formula & case & functional & remark & log10 of the net rate per site in s⁻¹ at 150 °C, ignoring competing reactions & log10 of the net rate per site in s⁻¹ at 250 °C, ignoring competing reactions & log10 of the net rate per site in s⁻¹ at 350 °C, ignoring competing reactions & log10 of the net rate per site in s⁻¹ at 450 °C, ignoring competing reactions \\
\hline
amorphous SiO2 with 4.1 OH per nm² & reaction O-H* + SiH3(NSi2H6) → O-SiH2(NSi2H6)* + H2, 1.45 nm² cell, gas at 10 Pa & transition-state theory on optB88-vdW//r2SCAN+rVV10 & r2SCAN+rVV10 missed its lab check on sticking probabilities; one patch of a glass that a learned potential made; the slab has a lower form; with estimated vibrations & -10.1 & -8.6 & -7.5 & -6.8 \\